- Pb3SnI8 (P2/m), 2D form, 2L: PBE+D3(BJ) mean NN distance 3.221 angstrom, distance between the outermost atomic planes 10.90 angstrom, average interlayer distance d 7.069 angstrom
- WC-type TaC (P-6m2), (11-20) surface, 9.1 Å film: DFT (PBEsol) mean NN distance 2.161 angstrom, film thickness measured between the outermost atomic centers 7.333 angstrom, shortest nearest-neighbor distance 2.035 angstrom
- trigonal BaSi2 (P-3m1), (11-20) surface, 6.1 Å film: DFT (PBE) mean NN distance 2.781 angstrom, film thickness measured between the outermost atomic centers 4.835 angstrom, shortest nearest-neighbor distance 2.394 angstrom
- (110)-oriented VMnN surface (I41md), film thickness 4.2 Å: DFT (PBE) (remark: doubtful) mean NN distance 1.840 angstrom, film thickness measured between the outermost atomic centers 2.919 angstrom, shortest nearest-neighbor distance 1.801 angstrom
- anhydrite II (calcium sulfate), (001) surface, film thickness 10.5 Å: r2SCAN meta-GGA mean NN distance 1.616 angstrom, film thickness measured between the outermost atomic centers 9.378 angstrom, shortest nearest-neighbor distance 1.457 angstrom
- rhombohedral bismuth selenide, 2D form, 3L: r2SCAN+D3(BJ) mean NN distance 2.896 angstrom, distance between the outermost atomic planes 26.57 angstrom, average interlayer distance d 9.790 angstrom
- RuFeCl6 (R3), 2D form, thickness 1 layer: rev-vdW-DF2 mean NN distance 2.353 angstrom, distance between the outermost atomic planes 2.698 angstrom, a-axis lattice constant 5.998 angstrom
- GaAl4As4Sb (R3m), (11-20) surface, 6.1 Å film: DFT (PBEsol) mean NN distance 2.464 angstrom, film thickness measured between the outermost atomic centers 4.934 angstrom, shortest nearest-neighbor distance 2.425 angstrom
- (0001)-oriented hcp potassium surface (P63/mmc), film thickness 7.8 Å: DFT (PBE) (remark: doubtful) mean NN distance 4.675 angstrom, shortest nearest-neighbor distance 4.675 angstrom
- Mg2LaNi (Cmcm), (001) surface, 16.5 Å film: DFT (PBEsol) mean NN distance 2.742 angstrom, film thickness measured between the outermost atomic centers 15.46 angstrom, shortest nearest-neighbor distance 2.645 angstrom
- (010)-oriented PtPdCu2 surface (C2/m), film thickness 5.5 Å: DFT (PBE) mean NN distance 2.581 angstrom, film thickness measured between the outermost atomic centers 4.166 angstrom, shortest nearest-neighbor distance 2.550 angstrom
- Cu (copper), (001) surface, film thickness 10.9 Å: DFT (PBE) mean NN distance 2.548 angstrom, film thickness measured between the outermost atomic centers 9.030 angstrom, shortest nearest-neighbor distance 2.536 angstrom
- (11-20)-oriented CrMnTe2 surface (P-3m1), film thickness 8.2 Å: DFT (PBEsol) mean NN distance 2.691 angstrom, film thickness measured between the outermost atomic centers 6.434 angstrom, shortest nearest-neighbor distance 2.665 angstrom
- (100)-oriented GaAl4P5 surface (I-4), film thickness 13.0 Å: DFT (PBEsol) mean NN distance 2.326 angstrom, film thickness measured between the outermost atomic centers 12.13 angstrom, shortest nearest-neighbor distance 2.276 angstrom
- Cd4HgTe5 (R3m), (11-20) surface, 6.9 Å film: DFT (PBEsol) mean NN distance 2.771 angstrom, film thickness measured between the outermost atomic centers 5.023 angstrom, shortest nearest-neighbor distance 2.757 angstrom
- (10-10)-oriented Hf3As2S3 surface (P-62m), film thickness 6.2 Å: DFT (PBEsol) mean NN distance 2.423 angstrom, film thickness measured between the outermost atomic centers 4.449 angstrom, shortest nearest-neighbor distance 2.237 angstrom
- rock-salt NaCl (Fm-3m), (110) surface, 11.9 Å film: DFT (PBEsol) mean NN distance 2.738 angstrom, film thickness measured between the outermost atomic centers 9.979 angstrom, shortest nearest-neighbor distance 2.694 angstrom
- (010)-oriented ScTaPt2 surface (Amm2), film thickness 4.4 Å: DFT (PBEsol) mean NN distance 2.603 angstrom, film thickness measured between the outermost atomic centers 3.013 angstrom, shortest nearest-neighbor distance 2.486 angstrom
- InGaS2 (R3m), 2D form, 2L: PBE+D3(BJ) mean NN distance 2.447 angstrom, distance between the outermost atomic planes 12.86 angstrom, average interlayer distance d 7.919 angstrom
- (11-20)-oriented NaSbTe2 surface (R-3m), film thickness 4.4 Å: DFT (PBEsol) mean NN distance 2.847 angstrom, film thickness measured between the outermost atomic centers 1.907 angstrom, shortest nearest-neighbor distance 2.773 angstrom
- (100)-oriented IrCoGe2 surface (P21), film thickness 9.5 Å: DFT (PBEsol) mean NN distance 2.382 angstrom, film thickness measured between the outermost atomic centers 8.988 angstrom, shortest nearest-neighbor distance 2.310 angstrom
- HfTiO4 (C2/m), (100) surface, 10.1 Å film: DFT (PBEsol) mean NN distance 1.938 angstrom, film thickness measured between the outermost atomic centers 8.452 angstrom, shortest nearest-neighbor distance 1.876 angstrom
- (11-20)-oriented Cd2Hg2SeTe3 surface (R3m), film thickness 11.6 Å: r2SCAN meta-GGA mean NN distance 2.733 angstrom, film thickness measured between the outermost atomic centers 9.744 angstrom, shortest nearest-neighbor distance 2.593 angstrom
- TiSiO4 (titanium orthosilicate) (Cmmm), (010) surface, film thickness 9.5 Å: DFT (PBE) mean NN distance 1.836 angstrom, film thickness measured between the outermost atomic centers 8.711 angstrom, shortest nearest-neighbor distance 1.721 angstrom
- In2SeS (R3m), 2D form, 4L: PBE+D3(BJ) mean NN distance 2.598 angstrom, distance between the outermost atomic planes 29.78 angstrom, average interlayer distance d 8.168 angstrom
- (11-20)-oriented Hf2NP surface (R-3m), film thickness 6.8 Å: DFT (PBE) mean NN distance 2.274 angstrom, film thickness measured between the outermost atomic centers 5.774 angstrom, shortest nearest-neighbor distance 2.161 angstrom
- Li3Sb (Fm-3m), (110) surface, 4.6 Å film: DFT (PBE) mean NN distance 2.651 angstrom, film thickness measured between the outermost atomic centers 2.551 angstrom, shortest nearest-neighbor distance 2.613 angstrom
- RbFe2As2 (I4/mmm), (101) surface, 10.7 Å film: DFT (PBEsol) (remark: doubtful) mean NN distance 2.510 angstrom, film thickness measured between the outermost atomic centers 9.903 angstrom, shortest nearest-neighbor distance 2.261 angstrom
- (010)-oriented WMo2C3 surface (Cm), film thickness 8.7 Å: r2SCAN meta-GGA mean NN distance 2.126 angstrom, film thickness measured between the outermost atomic centers 7.123 angstrom, shortest nearest-neighbor distance 2.027 angstrom
- Na3PS4 (I-43m), (001) surface, 17.3 Å film: DFT (PBEsol) mean NN distance 2.343 angstrom, film thickness measured between the outermost atomic centers 16.37 angstrom, shortest nearest-neighbor distance 2.045 angstrom
- (11-20)-oriented CdSnPAs surface (R3m), film thickness 4.2 Å: DFT (PBEsol) mean NN distance 2.506 angstrom, film thickness measured between the outermost atomic centers 3.137 angstrom, shortest nearest-neighbor distance 2.444 angstrom
- (110)-oriented rock-salt tin selenide surface (Fm-3m), film thickness 10.5 Å: r2SCAN meta-GGA mean NN distance 2.876 angstrom, film thickness measured between the outermost atomic centers 8.274 angstrom, shortest nearest-neighbor distance 2.837 angstrom